1. monoclinic zirconium dioxide, Ti incorporated on the Zr sublattice (Ti_Zr), q = 0: r2SCAN (remark: such values missed their lab check, which had only other elements) initial-state Zr 3d BE shift vs. pristine bulk (one atom, 3.3 Å from defect center) 0.02 eV, Zr 3d core-electron binding energy shift ΔCEBE referenced to defect-free bulk (initial-state model, mean of 2 atoms at a distance of 3.4 Å from the defect centre) -0.01 eV, Zr 3d core-electron binding energy shift ΔCEBE referenced to defect-free bulk (initial-state model, mean of 3 atoms at a distance of 3.5 Å from the defect centre) -0.05 eV, initial-state Zr 3d BE shift vs. pristine bulk (one atom, 3.6 Å from defect center) -0.07 eV, initial-state Zr 3d BE shift vs. pristine bulk (one atom, 3.8 Å from defect center) 0.11 eV
2. HfZrO4 (Pc), vacancy of Hf next to interstitial H, polar orthorhombic phase, Hf and Zr in alternate (001) planes, charge -1: r2SCAN (remark: such values missed their lab check, which had only other elements) initial-state Zr 3d BE shift vs. pristine bulk (one atom, 3.0 Å from defect center) -0.29 eV, initial-state Zr 3d BE shift vs. pristine bulk (one atom, 3.1 Å from defect center) -0.35 eV, initial-state Zr 3d BE shift vs. pristine bulk (one atom, 3.2 Å from defect center) 0.01 eV, initial-state Zr 3d BE shift vs. pristine bulk (one atom, 3.4 Å from defect center) -0.21 eV, initial-state Zr 3d BE shift vs. pristine bulk (one atom, 4.0 Å from defect center) -0.34 eV